DFT results

Calculations on SrZn2O3 (space group Immm, No. 71) with MACE-MPA-0+D3(BJ) (machine-learned potential) yield a volume of 12.5 Å³ per atom.